Simulation summary

Compound  Symmetry  Theory  Result
AgV2(P2O7)2  P-1, no. 2  r2SCAN  P–O nearest-neighbor distance 1.50 angstrom; V–O nearest-neighbor distance 1.89 angstrom; Ag–O nearest-neighbor distance 2.32 angstrom
UNiGa  P-62m, no. 189  r2SCAN  Ni–Ga nearest-neighbor distance 2.53 angstrom; U–Ni nearest-neighbor distance 2.82 angstrom
CaInI2Br  P21/m, no. 11  r²SCAN+rVV10  Ca–Br nearest-neighbor distance 2.82 angstrom; Ca–I nearest-neighbor distance 3.10 angstrom; In–Br nearest-neighbor distance 3.14 angstrom
Ni2GaO4  Fd-3m, no. 227  r²SCAN+U  Ga–O nearest-neighbor distance 1.87 angstrom; Ni–O nearest-neighbor distance 2.01 angstrom
CuWO3F2  P21/m, no. 11  r2SCAN  W–O nearest-neighbor distance 1.75 angstrom; Cu–O nearest-neighbor distance 1.87 angstrom; Cu–F nearest-neighbor distance 1.95 angstrom
BaZn(BO3)F  P-6, no. 174  r2SCAN  B–O nearest-neighbor distance 1.38 angstrom; Zn–O nearest-neighbor distance 1.95 angstrom; Zn–F nearest-neighbor distance 2.15 angstrom; Ba–O nearest-neighbor distance 2.79 angstrom
TiSn2Se6  C2/m, no. 12  r²SCAN+rVV10  Ti–Se nearest-neighbor distance 2.59 angstrom; Sn–Se nearest-neighbor distance 2.68 angstrom
CrTeI  Pmmn, no. 59  r²SCAN+rVV10  Cr–Te nearest-neighbor distance 2.72 angstrom; Cr–I nearest-neighbor distance 2.73 angstrom
V2Se  P4/nmm, no. 129  r²SCAN+rVV10  V–Se nearest-neighbor distance 2.51 angstrom; shortest V–V bond length 2.62 angstrom
CaIn2I4  C2/m, no. 12  r²SCAN+rVV10  Ca–I nearest-neighbor distance 3.08 angstrom; shortest In–In bond length 3.21 angstrom
Na3NpI7  Cm, no. 8  r²SCAN+rVV10  Na–I nearest-neighbor distance 2.96 angstrom; Np–I nearest-neighbor distance 3.00 angstrom
PdPoBr2  P21/m  r²SCAN+rVV10  Pd–Br nearest-neighbor distance 2.61 angstrom; Pd–Po nearest-neighbor distance 2.67 angstrom; Po–Br nearest-neighbor distance 2.98 angstrom
Nb2B3  Cmcm  r2SCAN  shortest B–B bond length 1.80 angstrom; Nb–B nearest-neighbor distance 2.37 angstrom
TiBrCl  Pmn21  r²SCAN+U+rVV10  Ti–Cl nearest-neighbor distance 2.56 angstrom; Ti–Br nearest-neighbor distance 2.70 angstrom
Bi4MnS7  C2/m, no. 12  r2SCAN  Mn–S nearest-neighbor distance 2.47 angstrom; Bi–S nearest-neighbor distance 2.62 angstrom
NbBS  R-3m  r²SCAN+rVV10  shortest B–B bond length 1.85 angstrom; Nb–B nearest-neighbor distance 2.43 angstrom; Nb–S nearest-neighbor distance 2.47 angstrom